Computed values

Calculations on NbMo3 in Cmcm with PET-OMat-S (machine-learned potential) yield an incompressibility of 231 GPa. With rVV10, we obtain for ZnCdSr2O2S2 in P3m1 (lattice fixed to that of Ba2CdZnO2S2) an incompressibility of 36 GPa. With r2SCAN meta-GGA, we obtain for NbRu3 in P63/mmc an incompressibility of 285 GPa. With rev-vdW-DF2, we obtain for PtS2O8 in C2/m an incompressibility of 21 GPa. With SevenNet-0 (machine-learned potential), we obtain for Pt7Co2 in P-31m an incompressibility of 192 GPa. With PET-OMat-S (machine-learned potential), we obtain for NiBaSi in P2_13 an incompressibility of 59 GPa. Calculations on Sc4SrBaO8 in P-31m with SG4 yield an incompressibility of 84 GPa. With DFT-LDA, we obtain for Ti3HfO in Pm-3m an incompressibility of 167 GPa. Calculations on CuMn4V5 in P4/mmm with MACE-MPA-0 (machine-learned potential) yield an incompressibility of 191 GPa. Calculations on LaCuP in P63/mmc with PET-OMAD-S (machine-learned potential) yield an incompressibility of 94 GPa. Calculations on IBrCl2 in P-1 with PET-MAD-S 1.6+D3(BJ) (machine-learned potential) yield an incompressibility of 10 GPa. Calculations on CrZn3 in I4/mmm with DFT (PBEsol) yield an incompressibility of 107 GPa.